DFT results

LDA (VWN) run on cubic O1 Zn1 [F-43m], ε_biax = +1.5% in the (111) plane finished: theoretical band gap = 0.6 eV; vs lab value: unstrained O1 Zn1 (zinc blende, F-43m): band gap 3.27 eV
HSE run on cubic CsPbCl3 [Pm-3m] finished: theoretical band gap = 2.9 eV